First-principles data

## YAg4Sc3S8 (P3m1)
r2SCAN meta-GGA results
density: 4.40 g/cm³
energy above competing phases: 14 meV/atom
cohesive energy: 4.65 eV/atom

## CsZr3CoP2Se2 (P3m1), no spin
r2SCAN meta-GGA results
density: 5.97 g/cm³
cohesive energy: 5.24 eV/atom
states at Fermi level: 0.157 per eV per atom

## BeGeN2 (I-42d)
r2SCAN meta-GGA results
density: 4.95 g/cm³
energy above competing phases: 6 meV/atom
cohesive energy: 5.07 eV/atom

## B2BiSe4 (P4/nnc)
r2SCAN+rVV10 results
density: 5.83 g/cm³
energy above competing phases: 41 meV/atom
cohesive energy: 3.96 eV/atom